First-principles data

When Cu5Si (P-62m) (-3% uniaxial strain along [11-20]) is calculated with HSE06, the calculated Eg is 0.00 eV.
When ScIn2N3 (Immm) is calculated with r2SCANh, the calculated Eg is 1.86 eV.
When MnHgS2 (Pmc21) is calculated with HSE06 (remark: not the ground state), the calculated Eg is 1.12 eV.
When Au2Cu2TiS4 (I-42m) (on the lattice of Ag2Cu2TiS4) is calculated with evGW0@r2SCAN, the calculated Eg is 1.30 eV.